Computed values

compound & space group & functional & result \\
\hline
TaTl$_2$RbSe$_4$ & I$\bar{4}$2m & DFT (r2SCAN) & r2SCAN gap without the coupling 2.49 eV \\
La9MgIn2 & P4/mmm & DFT (r2SCAN) & volume 33.1 Å³ per atom \\
FeMnCaF$_6$ & P4$_2$nm & r2SCAN+U shifted to the HSE06 gap & refractive index at long wavelengths 1.49; electronic permittivity 2.22; refractive index at 589 nm 1.50; birefringence at long wavelengths 0.017; birefringence at 589 nm 0.017; Abbe number 67 \\
UCr$_2$Na$_2$Se$_6$ & C2/m & DFT (r2SCAN) & sizes of spin moments (with spin-orbit coupling, Cr) 2.99 μB; sizes of spin moments (with spin-orbit coupling, U) 1.85 μB; net spin moment (with spin-orbit coupling) 7.90 μB per formula unit \\